Calculations on Zr_Pd in a-Pd₈₀Si₂₀ (mean over sites) with RPBE on r2SCAN geometries (remark: the same calculation in r2SCAN missed its lab check; a learned potential made the glass; some hops end in hardly any well; some hops differ from the host atom's; sites were chosen for an easy hop of the host's atom) yield an activation energy offset from palladium self-diffusion by vacancy hopping (migration energy difference minus vacancy binding energy) of -0.02 eV.